DFT results

Q: What does harmonic transition-state theory on RPBE//rev-vdW-DF2 give for decomposition of surface-bound Mo((CH3)3CN) to adsorbed Mo and adsorbed (CH3)3CN on molybdenum (111)?
A: The log10 kf(200 °C) in s⁻¹ is 2.8, the log10 kf(300 °C) in s⁻¹ is 4.5, the log10 kf(400 °C) in s⁻¹ is 5.7 and the log10(k_rev/s⁻¹) at 300 °C, per site at unit coverages is 8.3.